Simulation summary

Formula & Case & Theory & Remark & Result \\
\hline
gas-phase reaction MoI4 → MoI3 + I & - & r2SCAN+rVV10//PBE0-D3(BJ) & not checked against measurements & enthalpy change for the reaction at 298 K 243.4 kJ mol⁻¹ \\
the gas-phase reaction MoO2(acac)2 → MoO2(CH3C(O)CHC(CH2)O) + Hacac & Hacac: acetylacetone (enol), acac: acetylacetonate & r2SCAN-D4//PBE0-D3(BJ) & not checked against measurements & enthalpy change for the reaction at 298 K 196.3 kJ mol⁻¹ \\
gas-phase reaction Rh2Cl2(CO)4 → Rh2Cl2(CO)3 + CO & - & ωB97M-V//PBE0-D3(BJ) & not checked against measurements & enthalpy change for the reaction at 298 K 191.0 kJ mol⁻¹ \\
gas-phase ligand exchange Pt(MeCp)(CH3)3 + AlH3 → PtH(MeCp)(CH3)2 + AlH2(CH3) & - & PBE0-D3(BJ)//ωB97X-D3(BJ) & not checked against measurements & molar reaction enthalpy Δ$_r$H at T = 298 K -59.9 kJ mol⁻¹ \\
gas-phase reaction InI3 + H2S → InI2(SH) + HI & - & PBE0-D3(BJ) & not checked against measurements & ΔH(298 K) of reaction 51.1 kJ mol⁻¹; reaction entropy at a temperature of 298 K and a pressure of 1 bar 10 J/(mol K) \\
gas-phase reaction Si(iPr)Cl3 → SiHCl3 + propene & - & ωB97M-V//PBE0-D3(BJ) & not checked against measurements & ΔH(298 K) of reaction 137.9 kJ mol⁻¹; Gibbs free energy change of the reaction at 298 K and 1 bar 88 kJ mol⁻¹; Gibbs free energy change of the reaction at 500 K and 1 bar 52 kJ mol⁻¹; Gibbs free energy change of the reaction at 700 K and 1 bar 18 kJ mol⁻¹ \\
the gas-phase reaction TeH(vinyl) → TeH2 + C2H2 & - & PBE0-D3(BJ) & not checked against measurements & ΔH(298 K) of reaction 160.2 kJ mol⁻¹; reaction entropy at a temperature of 298 K and a pressure of 1 bar 122 J/(mol K) \\
gas-phase reaction ZnH(NiPr2) → Zn + HNiPr2 & - & CCSD(T)//PBE0-D3(BJ) & not checked against measurements & ΔH(298 K) of reaction 25.3 kJ mol⁻¹ \\
the gas-phase reaction P(vinyl)3 → PH(vinyl)2 + C2H2 & - & r2SCAN-D4//PBE0-D3(BJ) & not checked against measurements & ΔH(298 K) of reaction 180.0 kJ mol⁻¹ \\
gas-phase reaction Si(CH3)3(NHSi(CH3)3) + cyclo[OSiH2OSiH2OSiH2OSiH2] → Si(CH3)3(NHSiH2OSiH2OSiH2OSiH2OSi(CH3)3) & second reactant: a molecular model of a siloxane ring of four Si; surface modeled: silica & PBE0-D3(BJ)//ωB97X-D3(BJ) & not checked against measurements & molar reaction enthalpy Δ$_r$H at T = 298 K -46.2 kJ mol⁻¹ \\
the gas-phase reaction W(NtBu)2(OiPr)2 → W(NtBu)2(OH)(OiPr) + propene & - & ωB97M(2)//PBE0-D3(BJ) & not checked against measurements & ΔH(298 K) of reaction 76.9 kJ mol⁻¹ \\
gas-phase reaction between RuOF$_4$ and atomic H yielding RuOF$_3$ and HF by abstraction & - & PW6B95-D3(BJ)//ωB97X-D3(BJ) & the same calculation in ωB97M-V missed its lab check on transition metals' reaction enthalpies & molar reaction enthalpy Δ$_r$H at T = 298 K -283.2 kJ mol⁻¹ \\
the gas-phase reaction CH3CH(CH3)NCHCHO → CH3CHNCHCHO + CH3 & - & rev-vdW-DF2//PBE0-D3(BJ) & - & enthalpy change for the reaction at 298 K 273.2 kJ mol⁻¹ \\
gas-phase reaction SiI3N(C(CH3)(NCH3))(CH3) → SiIN(C(CH3)(NCH3))(CH3) + I2 & - & CCSD(T)//PBE0-D3(BJ) & not checked against measurements & enthalpy change for the reaction at 298 K 249.6 kJ mol⁻¹ \\
gas-phase reaction Ta(NtBu)(NEtMe)3 → Ta(NtBu)(NHMe)(NEtMe)2 + C2H4 & - & PBE0-D3(BJ) & not checked against measurements & ΔH(298 K) of reaction 94.9 kJ mol⁻¹; reaction entropy at a temperature of 298 K and a pressure of 1 bar 176 J/(mol K) \\
the gas-phase protolysis Zn(CH3)2 + HCOOH → Zn(HCOO)(CH3) + CH4 & - & CCSD(T)//ωB97X-D3(BJ) & - & molar reaction enthalpy Δ$_r$H at T = 298 K -127.0 kJ mol⁻¹ \\
gas-phase reaction SiH2Cl2 + H2O → SiHCl2(OH) + H2 & - & r2SCAN-D4//PBE0-D3(BJ) & - & ΔH(298 K) of reaction -105.2 kJ mol⁻¹ \\
insertion reaction WCl$_5$ + SiF$_2$ → W(SiClF$_2$)Cl$_4$ in the gas phase & - & PBE0-D3(BJ)//ωB97X-D3(BJ) & the same calculation in ωB97M-V missed its lab check on transition metals' reaction enthalpies; strong spin-orbit coupling is left out & molar reaction enthalpy Δ$_r$H at T = 298 K -160.3 kJ mol⁻¹ \\
gas-phase reaction BHBr2 → BHBr + Br & - & ωB97M(2)//PBE0-D3(BJ) & not checked against measurements & enthalpy change for the reaction at 298 K 432.1 kJ mol⁻¹ \\
the gas-phase ligand exchange SiH2Cl2 + AlCl3 → SiHCl3 + AlHCl2 & - & CCSD(T)//ωB97X-D3(BJ) & not checked against measurements & molar reaction enthalpy Δ$_r$H at T = 298 K 54.5 kJ mol⁻¹ \\
gas-phase reaction vtms → Si(CH3)3 + CH2CH & vtms: vinyltrimethylsilane, SiC5H12 & r2SCAN-D4//PBE0-D3(BJ) & not checked against measurements & enthalpy change for the reaction at 298 K 386.4 kJ mol⁻¹ \\
gas-phase reaction MoCl5 + Si(NH2)3 → MoCl4 + SiCl(NH2)3 & second reactant: a molecular model of a K centre, which is a threefold Si with an unpaired electron; surface modeled: silicon nitride & ωB97M-V//ωB97X-D3(BJ) & not checked against measurements; the pair has a much lower bound form, so the molecule may stay on the site instead & molar reaction enthalpy Δ$_r$H at T = 298 K -350.7 kJ mol⁻¹; Gibbs free energy change for the reaction at 100 °C and 1 bar -345.3 kJ mol⁻¹; Gibbs free energy change for the reaction at 200 °C and 1 bar -343.7 kJ mol⁻¹; Gibbs free energy change for the reaction at 300 °C and 1 bar -342.0 kJ mol⁻¹; Gibbs free energy change for the reaction at 400 °C and 1 bar -340.2 kJ mol⁻¹ \\
vapor-phase oxidative addition (OA) step Ir(CH$_2$CHCH$_2$)(CO)$_2$ + HCl → IrH(CH$_2$CHCH$_2$)Cl(CO)$_2$ & - & ωB97M-V//ωB97X-D3(BJ) & this method missed its lab check on transition metals' reaction enthalpies; the path may end in a higher isomer of the product & molar reaction enthalpy Δ$_r$H at T = 298 K -84.7 kJ mol⁻¹; Gibbs free energy change for the reaction at 100 °C and 1 bar -26.9 kJ mol⁻¹; Gibbs free energy change for the reaction at 200 °C and 1 bar -11.2 kJ mol⁻¹; Gibbs free energy change for the reaction at 300 °C and 1 bar 4.4 kJ mol⁻¹; Gibbs free energy change for the reaction at 400 °C and 1 bar 19.9 kJ mol⁻¹ \\
the gas-phase reaction MoOCl4 + C6H5OH → MoO(OC6H5)Cl3 + HCl & second reactant: a molecular model of a phenolic hydroxyl; surface modeled: an oxidised carbon mask, or a resist & PBE0-D3(BJ)//ωB97X-D3(BJ) & not checked against measurements & molar reaction enthalpy Δ$_r$H at T = 298 K -35.2 kJ mol⁻¹ \\